r2SCANh predicts that Ca1 Ga1 P1 (#62) has a formation enthalpy of -1.0 eV per atom.